DFT results

Compound	Symmetry	Theory	Average volume per atom [A^3/atom]
Mg4NbBiN6	Cm	PBEsol	13.8